Simulation summary

According to r2SCAN, FeLaGe2 (#2) has a maximum local spin magnetic moment μ_spin within a sphere of 2.41 μB.
According to r2SCAN+U, V2SiO5 (#70) has a maximum local spin magnetic moment μ_spin within a sphere of 1.48 μB, an average spin splitting in the highest 1 eV of occupied states of 0.044 eV, a mean spin-splitting energy over the first 1 eV of the unoccupied bands of 0.021 eV and an E(best non-AM order) − E(best AM order) of 0.6 meV per magnetic atom.
At the r2SCAN+rVV10 level, PuLa3Rb3Se8 (#166) shows a maximum local spin magnetic moment μ_spin within a sphere of 4.19 μB.
At the r2SCAN+U level, NaUI4Br2 (C2) shows a maximum local spin magnetic moment μ_spin within a sphere of 1.42 μB.
At the r2SCAN+U level, MgMn2WO6 (P21/c) shows a maximum local spin magnetic moment μ_spin within a sphere of 4.19 μB, an average spin splitting in the highest 1 eV of occupied states of 0.037 eV, a mean spin-splitting energy over the first 1 eV of the unoccupied bands of 0.030 eV and an E(best non-AM order) − E(best AM order) of 0.6 meV per magnetic atom.
At the r2SCAN level, CoHf (#63) shows a maximum local spin magnetic moment μ_spin within a sphere of 1.26 μB.
According to r2SCAN+U, CrAlF6 (#163) has a maximum local spin magnetic moment μ_spin within a sphere of 2.42 μB, an average spin splitting in the highest 1 eV of occupied states of 0.009 eV, a mean spin-splitting energy over the first 1 eV of the unoccupied bands of 0.002 eV and an E(best non-AM order) − E(best AM order) of 0.1 meV per magnetic atom.
According to r2SCAN+U, KMnAlO4 (P2/m) has a maximum local spin magnetic moment μ_spin within a sphere of 2.66 μB.
At the r2SCAN+U level, Na3Cr(BO3)(PO4) (P21/m) shows a maximum local spin magnetic moment μ_spin within a sphere of 2.44 μB.
At the r2SCAN+U level, VZrO4 (#12) shows a maximum local spin magnetic moment μ_spin within a sphere of 0.74 μB.
According to r2SCAN+U, Pu2Cs3Br9 (#164) has a maximum local spin magnetic moment μ_spin within a sphere of 4.76 μB.
At the r2SCAN level, Ga4Cr2Hf (#139) shows a maximum local spin magnetic moment μ_spin within a sphere of 2.97 μB.